{"formula": "ScAlN2", "sg": "Pmc21", "case": "N on Al's site, in the growth that favours it most", "xc": "r²SCAN with HSE06 band edges", "formation energy E_f of the defect with charge +2 for a Fermi level at the top of the valence band [eV]": 3.44, "formation energy E_f of the defect with charge +1 for a Fermi level at the top of the valence band [eV]": 4.96, "formation energy E_f of the defect with charge 0 for a Fermi level at the top of the valence band [eV]": 6.26, "formation energy E_f of the defect with charge -1 for a Fermi level at the top of the valence band [eV]": 8.82, "formation energy E_f of the defect with charge -3 for a Fermi level at the top of the valence band [eV]": 13.95, "formation energy E_f of the defect with charge -4 for a Fermi level at the top of the valence band [eV]": 17.04}
{"formula": "scheelite-type ZrSiO4", "case": "zirconium self-interstitial (Zr_{i}), defect formation energy minimized over growth conditions", "xc": "r²SCAN with HSE06 band edges", "remark": "further charges may be stable", "formation energy E_f of the defect with charge -2 for a Fermi level at the top of the valence band [eV]": 21.11}
{"formula": "Mg3Al14O24", "sg": "Cm", "case": "oxygen vacancy defect (Vac_{O}), 2a site, fractional coordinates 0.27, 0, 0.63, growth limit where the defect forms most readily", "xc": "r²SCAN with HSE06 band edges", "remark": "further charges may be stable", "formation energy E_f of the defect with charge +2 for a Fermi level at the top of the valence band [eV]": -5.31, "formation energy E_f of the defect with charge +1 for a Fermi level at the top of the valence band [eV]": -2.42, "formation energy E_f of the defect with charge 0 for a Fermi level at the top of the valence band [eV]": 1.39}
{"formula": "Sc2SeS2", "sg": "Immm", "case": "magnesium atom occupying a scandium lattice site (Mg_{Sc}), defect formation energy minimized over growth conditions", "xc": "r²SCAN with HSE06 band edges", "remark": "further charges may be stable", "formation energy E_f of the defect with charge +1 for a Fermi level at the top of the valence band [eV]": 1.58, "formation energy E_f of the defect with charge 0 for a Fermi level at the top of the valence band [eV]": 1.38, "formation energy E_f of the defect with charge -1 for a Fermi level at the top of the valence band [eV]": 1.57}